formula	symmetry	case	theory	remark	result
corundum (Al2O3)	-	Zr incorporated on the Al sublattice, charge 0, spin 1/2, about C1 symmetry, nucleus: Al with 6 O at 1.83 to 1.98 Å, 3.64 Å from the atom with the most spin	DD-PBE0 on HSE06 geometries	the isotropic part lacks core polarization	isotropic hyperfine parameter a for ²⁷Al 16.8 MHz; b(²⁷Al) = (A∥ − A_iso)/2 0.93 MHz
CCHCHO on the (111) surface of iridium	-	-	rev-vdW-DF2	-	net Bader charge of the adsorbate -0.54 e; work function shift on adsorption at 1 adsorbate per 1.03 nm² -0.77 eV; ω_max of the adsorbate (harmonic) 3059 cm⁻¹
a-In–Ga–Zn–O with cation ratio In:Ga:Zn = 5:1:6	-	O atom (of those within 4 Å) whose 1s level changes most at interstitial H (charge -1)	DFT-r2SCAN	such values missed their lab check; a learned potential made the glass; some sites include a lasting rearrangement of the glass; most sites probably have a lower form	16-site mean of the magnitude of C_Q = eQV_zz/h for O-17 3.05 MHz; min abs(C_Q) of ¹⁷O over 16 sites 1.14 MHz; greatest magnitude of C_Q = e²qQ/h for ¹⁷O among 16 sites 5.50 MHz; 1σ variation over 16 sites in the unsigned ¹⁷O NMR quadrupolar coupling C_Q 1.29 MHz; mean magnitude of the ¹⁷O quadrupolar coupling constant C_Q over the 3 sites coordinated by 2 In and 2 Zn 2.70 MHz; mean magnitude of the ¹⁷O quadrupolar coupling constant C_Q over the 3 sites coordinated by 1 In and 3 Zn 2.90 MHz
bare W(110) slab	-	reaction Hf(NMe2)4 → C8H23HfN4* + H* (by C-H scission; Hf(NMe2)4 = tetrakis(dimethylamido)hafnium) at a full inhibitor layer of pyrrole (bound by pyrrole → C4H4N* + ½ H2; 4.7 per nm²), surface cell area 1.48 nm², p = 10 Pa	transition-state theory on optB88-vdW//r²SCAN+rVV10	not checked against measurements; an unconfirmed saddle; with estimated vibrations	log10 of the first-order rate constant for reaction of the adsorbed species, in s⁻¹, at 250 °C -9.8
rhombohedral ZnInGaO4 (zinc indium gallium oxide)	R3m, #160	Na incorporated on the Ga sublattice, atoms exchanged with reservoirs of the pure elements	r²SCAN with HSE06 band edges + a polaron self-interaction correction	not checked against measurements	formation energy (EF = Eg/2) 4.39 eV; equilibrium charge state for a mid-gap Fermi level -1 e
gas-phase dissociative ionization e⁻ + TeH(OEt) → TeH + OEt⁺ (rearranged) + 2 e⁻	-	-	CCSD(T)//ωB97X-D3(BJ)	not checked against measurements	reaction threshold energy from thermochemistry at 0 K 8.41 eV
interstitial H in amorphous In-Ga-Zn oxide (In:Ga:Zn = 5:1:3)	-	mean over samples	r²SCAN + transition-state theory	a learned potential made the glass; the activation energy is too high, to judge by measurements	activation energy for defect diffusion (charge +1, 100–400 °C) 1.35 eV
Ru(0001), with a quarter layer of O in hcp hollows (2×2)	-	reaction H2 → H* + H* (on the surface's metal atoms), 1.01 nm² cell, gas at 10 Pa	transition-state theory on r²SCAN+rVV10	this method missed its lab check on barriers	activation energy for reaction out of the adsorbed state from the Arrhenius equation at 250 °C 0.03 eV; log10 of the prefactor of the reaction from the adsorbed state in s⁻¹ at 250 °C 12.9; log10 of the first-order rate constant for reaction of the adsorbed species, in s⁻¹, at 250 °C 12.6; common logarithm of the rate coefficient for the reverse process (per second) at 250 °C 11.2; log10 of the reaction probability per surface collision at 250 °C 0.0
a-TiO2 slab with 4.1 surface OH per nm²	-	reaction O-H* + Ru(PhEt)(Et-chd) → O-Ru(PhEt)(Et-chd·H)* (Ru(PhEt)(Et-chd) = (1-ethyl-1,4-cyclohexadiene)(ethylbenzene)ruthenium), surface cell area 1.46 nm², p = 10 Pa	transition-state theory on rev-vdW-DF2//r²SCAN+rVV10	this method missed its lab check on sticking probabilities; a higher saddle may lie on the way; a lower path may exist; one patch of a glass that a learned potential made; the saddle covers only part of the step	common logarithm of the rate coefficient for the reverse process (per second) at 250 °C 5.1
gas-phase dissociative electron attachment e⁻ + Hf(NMe2)2 → Hf(NMe2) + NMe2⁻	-	-	CCSD(T)//ωB97X-D3(BJ)	not checked against measurements	reaction threshold energy from thermochemistry at 0 K 3.55 eV
oxygen vacancy near the a-HfO2/a-In2O3 interface	-	0.7 Å into the amorphous HfO2 from interface 2, total charge +1, reaction: H in the O vacancy → the vacancy + H on a nearby anion	DFT-r2SCAN	one path at one site in one model; may include a change elsewhere in the stack; not checked against measurements	energy barrier from the initial state to the transition state 1.92 eV
Ni3Si(110) surface Si vacancy (L12, Ni/Si-terminated)	-	without reconstruction, thermodynamically most stable termination	DFT-PBEsol	not checked against measurements	ΔEf^eff vs. stoichiometric bulk at 300 °C 1.00 eV
O vacancy in amorphous In–Ga–Zn–O with a cation ratio In:Ga:Zn of 4:2:3	-	model 2 (168 atoms/cell)	r²SCAN + transition-state theory	a learned potential made the glass; not checked against measurements	log₁₀(D / cm² s⁻¹) in charge state +2 at 100 °C -15.1; log₁₀(D / cm² s⁻¹) in charge state +2 at 200 °C -12.1; log₁₀(D / cm² s⁻¹) in charge state +2 at 300 °C -10.2; log₁₀(D / cm² s⁻¹) in charge state +2 at 400 °C -8.9
a-In–Ga–Zn–O with cation ratio In:Ga:Zn = 1:3:2	-	Ga atom (bonded to 4 O; 3.45 Å from the defect) at interstitial H (charge -1; as a hydroxyl; nearest metals Ga at 2.4 Å, Ga at 2.5 Å, Ga at 2.5 Å, Ga at 2.7 Å and In at 3.3 Å)	HSE06 on r²SCAN geometries	such values missed their lab check; a learned potential made the glass; it may ionize in a larger cell; metals trap two of the electrons, and in HSE06 such forms are almost never as stable as charge +1	⁷¹Ga quadrupole coupling constant (C_Q) 18.3 MHz
aqueous-phase scission of the germanium–silicon bond in Ge(SiH3)(OH)2-SiH3 (a molecular model for SiGe) by HCl	-	3 additional explicit water molecules, 1 M preassociated etchant, direct pathway without adduct formation	PBE0-D3(BJ)/SMD//B3LYP-D4	this method missed its lab check; the change with temperature is unreliable; ωB97M-V's barriers for Ge and SiGe are far above those from measured etch rates	log10 k (Eyring, per bond, k in s⁻¹, 80 °C, 1 M preassociated etchant) -9.0
five-coordinate site of α-AlF3(01-12)	-	reaction Al* + F* + HI(g) → AlI* + HF(g) at a top Al atom (originally bonded to 5 F), 1.92 nm² surface cell	r²SCAN+rVV10	not checked against measurements; a state may be metastable	reaction energy of ligand uptake 1.05 eV
the gas-phase dissociative ionization e⁻ + RhMe3 → RhMe2 + CH3⁺ + 2 e⁻	-	-	ωB97M-V//ωB97X-D3(BJ)	not checked against measurements	reaction threshold energy from thermochemistry at 0 K 12.11 eV
amorphous In-Zn oxide (In:Zn = 1:2)	-	O atom (bonded to 2 In and 2 Zn; 3.36 Å from the defect) at an O vacancy holding two H (charge +2; as one H on metal and a hydroxyl; the missing O was bonded to 2 In and 2 Zn; nearest metals Zn at 2.0 Å, In at 2.1 Å, In at 2.6 Å, Zn at 3.0 Å and Zn at 3.0 Å)	DFT-r2SCAN	such values missed their lab check; a learned potential made the glass	oxygen-17 quadrupolar coupling C_Q 2.44 MHz; EFG asymmetry parameter η 0.85
MeCHO adsorbed on β-Si3N4(0001) with 6.0 F and 6.0 NH per nm²	-	coverage 0.67 per nm², intact	r²SCAN+rVV10	-	surface deformation energy 0.05 eV; distortion energy of the adsorbate, E_dist,ads 0.01 eV; interaction energy between the deformed adsorbate and the deformed surface -0.58 eV; Ec^nl contribution to E_ads -0.19 eV
TiO2 (anatase, 16 f.u.) with 1 of the Ti sites occupied by Ca and 1 of the O sites vacant	-	lowest-energy configuration found, zero stress, space group Pm	r²SCAN+rVV10	not checked against measurements	average Ti bond length 1.933 Å; effective coordination number of Ti 5.7; average Ca bond length 2.238 Å; effective coordination number of Ca 5.4
first transition state in the aqueous oxidation of the Si-H bond of Si(GeH3)2(OH)-H (a cluster model of SiGe) by HO2⁻	-	3 further explicit waters, etchant at 1 mol/L, multistep oxidation; at this point: Si-O forms	B3LYP-D4/C-PCM	-	Si–H(leaving group) distance 1.509 Å; absolute value of the imaginary frequency 97 cm⁻¹; forming Si–O bond distance 2.399 Å; entering group–reaction centre–leaving group angle 176 °
gas-phase ion-pair formation e⁻ + MoCl(NCMe) → MoCl⁻ + MeCN⁺ + e⁻	-	NCMe: acetonitrile	ωB97M-V//ωB97X-D3(BJ)	not checked against measurements; a ground state's spin is unsure	reaction threshold energy from thermochemistry at 0 K 12.06 eV
gaseous Pt(OH)2	-	name: dihydroxoplatinum	CCSD(T)//ωB97X-D3(BJ)	not checked against measurements	vertical detachment energy of the anion 2.90 eV
the gas-phase reaction LaCp2(vinyl) → LaCp2 + vinyl	-	-	a collision-limit estimate on r²SCAN-D4//PBE0-D3(BJ)	not checked against measurements	upper limit of log10 k∞ (k∞ in s⁻¹) at 200 °C -15.3; upper limit of log10 k∞ (k∞ in s⁻¹) at 300 °C -9.5; upper limit of log10 k∞ (k∞ in s⁻¹) at 400 °C -5.4
diamond cubic Si	-	As interstitial, N↑ − N↓ equivalent to 0 μB at q = +3 and 1 μB at q = +2	DD-r²SCAN + one-dimensional multiphonon theory with HSE06 coupling	the same atoms are lower as another defect; it has rearranged away from the named sites; one charge is never the lowest (negative U); the carrier changes its orbital on the way; one vibration describes it poorly; such values missed their lab check badly, and real capture can be far faster	hole-capture cross section of the +2 charge state at 300 K, direct multiphonon process 3.5e-19 cm²
a-SiO2 slab with 4.1 surface OH per nm²	-	reaction pyrrole → NC4H4* + H* (by N-H scission, opening one of the surface's Si-O bonds), 1.45 nm² supercell	optB88-vdW//r²SCAN+rVV10	r2SCAN+rVV10 missed its lab check on barriers; one patch of a glass that a learned potential made; the adsorbed and transition states count from slightly different forms of the surface; the slab has a lower form	activation energy from the adsorbed state 2.24 eV
CaGaN	P4/nmm	r2SCAN structure	r²SCAN + Boltzmann transport with a constant relaxation time	this method missed its lab check on Hall coefficients for a constant mean free path; so anisotropic that a polycrystal's value can lie far from the mean	ordinary Hall coefficient for B ∥ a and ωcτ ≪ 1 at 295 K (RH < 0 for electrons) -10.5 ×10⁻¹⁰ m³/C; 295 K low-field ordinary Hall coefficient (B along c, electrons negative, holes positive) -0.483 ×10⁻¹⁰ m³/C; 295 K ordinary Hall coeff. (low field, avg. over directions, − for electrons, + for holes) -7.14 ×10⁻¹⁰ m³/C
bare C54-phase TiSi2(001)	-	P atom (in PH2; bonded to 2 H, and to Si and Ti of the surface) of reacted PH3 (split into PH2 (on Si and Ti) and H (on Si and Ti)), adsorbate coverage of 0.64 per nm²	r²SCAN on r²SCAN+rVV10 geometries	the thin slab distorts; the surface is metastable, as it has a lower form; other products may be lower	ground-state Bader charge of P 0.30 e; QTAIM charge of P in the presence of the core hole, including the hole's charge -0.37 e; adsorbate's uptake of Bader electrons in response to core ionisation (overstates the charge transfer) 0.71
zinc-blende GeSi	F-43m, #216	Li interstitial	r²SCAN with HSE06 band edges + a hydrogenic model with r²SCAN's band mass	a lower state may be missing	(1+/0) thermodynamic transition level above the valence band edge 1.07 eV; (1+/0) thermodynamic transition level below the conduction band edge 0.02 eV
a-In–Ga–Zn–O with cation ratio In:Ga:Zn = 3:1:1	-	In atom (bonded to 5 O at 2.07 to 2.22 Å), pristine, quenched model 3	DFT-r2SCAN	such values missed their lab check, which had only other elements; a learned potential made the glass	¹¹⁵In NMR quadrupolar coupling parameter C_Q -163 MHz; EFG asymmetry parameter η 0.61
reactant complex of the gas-phase protolysis Al(CH3CH(CH3)O)(CH3)2 + HCl → Al(CH3)2Cl + CH3CH(CH3)OH	-	multiplicity: singlet	ωB97X-D3(BJ)	-	Al-O internuclear distance for the bond broken in going from reactants to products 1.72 Å; Mayer bond index of the Al-O bond that the reaction cleaves 1.01; H-Cl internuclear distance for the bond broken in going from reactants to products 1.32 Å; Mayer bond index of the H-Cl bond that the reaction cleaves 0.89; separation of the aluminum and chlorine atoms between which the reaction forms a bond 4.10 Å; MBO(Al–Cl) for the bond formed during the reaction 0.02
3C-SiC	F-43m, #216	Si vacancy defect, 3C polytype, charge -1, spin 3/2, about Td symmetry, nucleus: Si with 4 C at 1.88 to 1.89 Å, 4.73 Å from the atom with the most spin, mean of 12 alike	r²SCAN on HSE06 geometries	the isotropic part lacks core polarization	Fermi-contact hyperfine coupling a for silicon-29 0.67 MHz; axial component b of the ²⁹Si hyperfine tensor (A∥ = a + 2b) -0.06 MHz